Within r2SCAN+SOC, an As substitutional on Si (As_Si) in AlPdCaSi2 (I-4m2) (1/18 substitution) (remark: doubtful: it includes the strain energy of another functional's geometry) is found to have a substitution energy E_sub of 0.0 eV.
Within rVV10, an Al substitutional on S (Al_S) in beta-gallium(II) sulfide (P63/mmc) (1/16 substitution) is found to have a substitution energy E_sub of 3.5 eV.
A Bi substitutional on Te (Bi_Te) (next to 1 In and 2 Sc) in InScTe3 (Cc) (1/18 substitution) was studied in HSE06 (remark: doubtful: it includes the strain energy of another functional's geometry), where its substitution energy E_sub equals 2.2 eV.
In substituting for Si in Hf5Si3 (P63/mcm) (1 in 12) was studied in HSE06, where its substitution energy E_sub equals 1.9 eV.
A Nb substitutional on Ta (Nb_Ta) (site 1 of 2) in 4Hb-tantalum disulfide (1/12 substitution) was studied in HSE06+D3(BJ) (remark: doubtful: it includes the strain energy of another functional's geometry), where its substitution energy E_sub equals 0.1 eV.
Within HSE06, As substituting for P in Cr4GeC2P (P-6m2) (1 in 4) (remark: doubtful: it includes the strain energy of another functional's geometry) is found to have a substitution energy E_sub of 1.1 eV.
Within r2SCAN+rVV10, a Zr substitutional on vanadium (Zr_V) (next to 1 Rh and 13 V) in RhV7 (I4/mmm) (1/28 substitution) is found to have a substitution energy E_sub of 1.5 eV.
Within PBEsol, a B substitutional on Ga (B_Ga) in zinc-blende gallium nitride (1/16 substitution) is found to have a substitution energy E_sub of 0.1 eV.
Within r2SCAN+D4, C substituting for N in Ga4NP2As (Cm) (1 in 4) is found to have a substitution energy E_sub of 1.9 eV.
Within r2SCAN+D3(BJ)-ATM+SOC, a Sn substitutional on As (Sn_As) (next to 4 Ga) in Ga5In3As8 (Fmm2) (1/16 substitution) (remark: doubtful: it includes the strain energy of another functional's geometry) is found to have a substitution energy E_sub of 1.6 eV.
Zn substituting for Si in α-cristobalite SiO2 (P41212) (1 in 8) was studied in r2SCAN, where its substitution energy E_sub equals 9.7 eV.
Within HSE06, Ga substituting for Zn (site 1 of 2) in Ti12AgZn3 (P4/mmm) (1 in 6) is found to have a substitution energy E_sub of -1.2 eV.